First-principles data

Compound & Symmetry & Case & Method & Remark & Result \\
\hline
zero-bias MIM junction of FE Hf$_{0.5}$Zr$_{0.5}$O$_2$(001) (Pca2_1) with W(110) on both sides & - & 8 cation planes thick, ordered alloy, bcc W strained to fit the film, single domain, polarization counted from cubic fluorite, with Sn in place of all the outermost cations at its top interface, polarized away from the top interface & r²SCAN+rVV10 & not checked against measurements & mean bulk cation–anion polar displacement along the out-of-plane direction 0.29 angstrom \\
clean (10$\bar{1}$0) surface of β-Si$_3$N$_4$ & - & C atom (bonded to 3 H and C) of intact adsorbed EtSH, coverage 0.76 per nm² & PBEsol ΔSCF on r²SCAN+rVV10 geometries & its lab check passed, but had no case like this & E$_B$(C 1s) (adsorbate-free surface E$_{vac}$ = 0, calibrated to one experimental line) 291.10 eV \\
hydroxylated rutile SnO$_2$(110) with 4.7 terminal OH and 4.7 μ-OH per nm² & - & reaction O-InCl2* + H2O → O-InCl(OH)* + HCl (co-reactant's ligand exchange; following O-H* + InCl3 → O-InCl2* + HCl; the grafted In is bonded to one O and one OH of the surface), 1.29 nm² cell & r²SCAN+rVV10 & not checked against measurements; other bonds change too; sensitive to the slab's thickness & net reaction energy including product desorption, from separated reactants to separated products 0.58 eV; desorption energy of the gas-phase product 0.45 eV \\
Al$_2$Pt & Fm$\bar{3}$m, No. 225 & free-standing [100] NW (diameter 1.15 nm), 36 atoms per repeat, as Al24Pt12 & RPBE on rescaled r²SCAN geometries & this method missed its lab check on elements' work functions; partly reconstructed from the ideal cut & work function 4.09 eV \\
beta-Ga$_2$O$_3$ & C2/m, No. 12 & vacancy–Ca complex (VO–CaGa), charge +2, spin 1/2, on the Ga site with 4 O at a mean 1.84 Å and the O site with 3 Ga at a mean 1.91 Å, about C1 symmetry & HSE06 & - & summed spin population Σρ(Ca) 0.00 electrons; summed spin population Σρ(Ga) -0.02 electrons; summed spin population Σρ(O) 1.02 electrons \\
fluorinated anatase TiO2(101), with 5.2 terminal F and 5.2 bridging F per nm² & - & etch step *TiF2 + *O + HF(g) + H2O(g) → *TiF2-F + *O-H + H2O(g), where F is shared with Ti (HF splitting its H-F bond over TiF2 and O, with H2O as the proton's relay), 1.16 nm² cell & HSE06-D3(BJ)//r²SCAN+rVV10 & not checked against measurements; the product is barely a minimum & energy of reaction from the isolated reactants to the adsorbed products, without desorption 0.06 eV; desorption energy of the volatile product 0.69 eV \\
amorphous SiO$_2$ with a surface F coverage of 4.1 nm⁻² & - & etch step (*O)2SiF2 + CF3(g) → (*O)SiF2(CF3) + *O• (CF3• breaking the Si-O back bond, from the Si side), at a site with one Si that starts bonded to F at 1.56, F at 1.58, O at 1.60 and O at 1.61 Å, whose 1.61 Å bond breaks, 1.45 nm² cell & r²SCAN+rVV10 & not checked against measurements; one patch of a glass that a learned potential made; one site of one small amorphous model; the surface is metastable, as it has a lower form & ΔE$_{ads}$ prior to reaction (< 0 when bound) -0.34 eV \\
amorphous As2Se3 & - & reaction As-Se + H2 → As-H + H-Se of one molecule with one As-Se bond, at one 2.46 Å bond picked as typical, with the attacked As bonded to 3 Se, and the leaving Se to 1 Se and 1 As at an angle of 108° to the bond & PBE0-D3(BJ) on r²SCAN+rVV10 geometries & barely checked against measurements; a learned potential made the glass; other bonds change too; probably about 0.2 eV too low, to judge by coupled cluster on molecules & E(TS) − E(free molecule) − E(empty glass) 1.88 eV; activation energy relative to the molecule's lowest-energy state next to the bond 1.50 eV \\
diamond cubic Si & Fd$\bar{3}$m, No. 227 & Li–Au complex ($\mathrm{Li_{i}}$–$\mathrm{Au_{Si}}$), net spin 1 μB at charge -1 and 0 μB at charge -2 & HISS & such values missed their lab check & FWHM at 0 K of the luminescence from hole capture by a centre of charge -2 0.11 eV \\
GeS$_2$ (amorphous) & - & reaction S-S + HCl → S-Cl + H-S of one molecule with one S-S bond, at one 2.06 Å bond picked for a low transition state, with the attacked S bonded to 1 S and 1 Ge, and the leaving S to 2 S at an angle of 107° to the bond & PBE0-D3(BJ) on r²SCAN+rVV10 geometries & barely checked against measurements; a learned potential made the glass; probably about 0.2 eV too low, to judge by coupled cluster on molecules; the highest of 3 saddles; a higher saddle may lie on the way & E(TS) − E(free molecule) − E(empty glass) 1.23 eV; activation energy relative to the molecule's lowest-energy state next to the bond 1.41 eV \\
diamond-cubic Ge & - & divacancy (VGe–VGe), net spin 2 μB at charge -2 and 1 μB at charge -3 & HSE06 & the spin is unsure; a lower electronic state was found; less sure for a partly filled level & (-2/-3) charge transition level above the VBM 0.51 eV; (-2/-3) charge transition level below the CBM 0.28 eV \\
amorphous oxide of Ga and Zn in the atomic ratio 1:5 & - & H atom (of a hydroxyl; nearest O at 0.966 and 2.21 Å; its O has Zn at 1.99 Å (which has 4 O), Zn at 1.99 Å (4 O), Zn at 2.03 Å (4 O)) at an O vacancy holding two H (charge +2; as one H on metal and a hydroxyl; the missing O was bonded to 2 Ga and 1 Zn; nearest metals Ga at 1.7 Å, Zn at 2.0 Å, Ga at 2.9 Å, Zn at 3.0 Å and Ga at 3.3 Å) & LAK on r²SCAN geometries & such values missed their lab check, which had only other elements; a learned potential made the glass & ²H quadrupolar coupling constant (C_Q) 0.300 MHz; quadrupole asymmetry parameter η 0.01 \\
gaseous PO2 & - & name: phosphorus dioxide & binary-encounter-Bethe (BEB) theory on G0W0 levels//ωB97X-D3(BJ) & not checked against measurements & total ionization cross section at an incident electron energy of 12 eV 0.00960 Å²; total ionization cross section at an incident electron energy of 15 eV 0.265 Å²; total ionization cross section at an incident electron energy of 20 eV 1.38 Å²; total ionization cross section at an incident electron energy of 30 eV 3.20 Å²; total ionization cross section at an incident electron energy of 50 eV 4.95 Å²; total ionization cross section at an incident electron energy of 70 eV 5.52 Å² \\
Zn$_7$MgSe$_8$ & F$\bar{4}$3m, No. 216 & N replacing Se (NSe), an ordered alloy, on the 16e site with 3 Zn + 1 Mg neighbours at a mean 2.47 Å & DD-RSH-CAM & a lower state may be missing; a further charge may be stable; this method missed its lab check & minimum stable charge state -1 e \\
the reaction Al(N(CH3)2)2* → Al(N(CH3)2)* + N(CH3)2* on Al/Rh-terminated RhAl(110) precovered with 11.9 Al per nm² & - & 1.01 nm² cell & harmonic transition-state theory on r²SCAN+rVV10//rev-vdW-DF2 & the same calculation in rev-vdW-DF2 missed its lab check on clean surfaces' barriers & log10 k$_{fwd}$ (s⁻¹) at 200 °C 4.0; log10 k$_{fwd}$ (s⁻¹) at 300 °C 5.6; log10 k$_{fwd}$ (s⁻¹) at 400 °C 6.6; log10 of the site-normalized backward rate constant in s⁻¹ at unit coverages, 300 °C 2.4 \\
hexagonal La$_2$O$_3$ & P$\bar{3}$m1, No. 164 & N–Hf complex (NO–HfLa), charge +1, spin 1/2, on the O site with 6 La at a mean 2.73 Å, about C1 symmetry, nucleus: La with 6 O at 2.36 to 2.71 Å and 1 N at 2.75 Å, 2.75 Å from the atom with the most spin & DD-PBE0 on HSE06 geometries & this charge is never the stable one & net spin within the atom's Voronoi cell -0.002 electrons \\
HCOO/Ru(0001) precovered with dmbd at a density of 1.3 nm⁻² & - & 1.59 nm² cell, dmbd: 2,3-dimethylbutadiene & r²SCAN+rVV10//rev-vdW-DF2 & the same calculation in rev-vdW-DF2 missed its lab check on clean surfaces; the clean surface's cell may differ in width & change in adsorption energy relative to the clean surface (positive = weaker binding) -0.08 eV \\
reaction CH$_3$C(O)$_2$CHC(CH$_3$)O* + O* → CH$_3$C(O)$_2$CHC(CH$_2$)O* + OH* on the Rh(100) surface & - & - & harmonic transition-state theory on rev-vdW-DF2 & this method missed its lab check on barriers; a lower path, on which other bonds change too, may exist & log10 k$_{fwd}$ (s⁻¹ per site, unit coverages) at 200 °C 4.1; log10 k$_{fwd}$ (s⁻¹ per site, unit coverages) at 300 °C 5.4; log10 k$_{fwd}$ (s⁻¹ per site, unit coverages) at 400 °C 6.4; log10 of the site-normalized backward rate constant in s⁻¹ at unit coverages, 300 °C 1.6 \\
Mo(110) covered by half a monolayer of O in 3-fold hollow sites with (2×1) periodicity & - & band of the symmetric N-H stretch of NH2 bonded to Mo and N (one mode per cell) at the reacting site after the step N2H4 → NHNH2* + H* (N2H4 dissociates at a bond to H), 1.1 nm² cell & rev-vdW-DF2 & the product may have lower forms & average bond length for the stretching mode 1.033 angstrom \\
amorphous In-Ga-Zn-O (In:Ga:Zn = 1:4:1) & - & O atom (neighbours Zn at 1.92 Å (which has 3 O), In at 1.99 Å (5 O), In at 2.15 Å (6 O); 2.84 Å from the defect) at interstitial H (charge -1; as H on metal; nearest metals Zn at 1.7 Å, Zn at 1.7 Å, Ga at 2.6 Å, Ga at 3.1 Å and In at 3.3 Å) & HSE06 on r²SCAN geometries & such values missed their lab check; a learned potential made the glass; usually not the lowest form at this charge & C_Q (e²qQ/h) of ¹⁷O 4.86 MHz; quadrupole asymmetry parameter η 0.81 \\
amorphous In-Ga oxide (In:Ga = 3:1) & - & O atom (bonded to 3 In and 1 Ga; 3.95 Å from the defect) at interstitial H (charge +1; as a hydroxyl; nearest metals In at 2.7 Å, In at 2.7 Å, In at 2.8 Å, In at 2.9 Å and In at 3.0 Å) & r2SCAN & such values missed their lab check; a learned potential made the glass; includes a lasting rearrangement of the glass & C_Q (e²qQ/h) of ¹⁷O -0.83 MHz; quadrupole asymmetry parameter η 0.41 \\
adsorbate-free Ir(111) & - & surface Ir atom (bonded to 9 Ir, and to Cl of the adsorbate; 0.1 Å above the adsorbate-free surface's top heavy atom; one of 2 alike) beside intact adsorbed WOCl4, coverage 0.98 per nm² & PBEsol ΔSCF on r²SCAN+rVV10 geometries & its lab check passed, but had no case like this; partly dissociated, with a bond stretched by over 18%; at best metastable, as a reacted form is lower & Ir 4f7/2 binding energy (referenced to the Fermi level, calibrated to one measured line) 60.61 eV; Ir 4f7/2 relative binding energy (substrate line set to zero) -0.20 eV \\
Sr adatom on a free-standing 1H-MoS$_2$ monolayer with two neighbouring V_S2 column vacancies, top and bottom S missing in each & - & - & HSE06+rVV10 on r²SCAN+rVV10 geometries & not checked against measurements; assumes that the spin changes freely & barrier to cross the sheet from its landing position 4.22 eV \\
Ti & P6$_3$/mmc, No. 194 & Ni impurity & optB86b-vdW on r²SCAN geometries & the same calculation in r2SCAN missed its lab check on differences between solutes; this route is in doubt & equilibrium activation enthalpy of vacancy-assisted diffusion, with its most stable site as the zero of energy 2.86 eV \\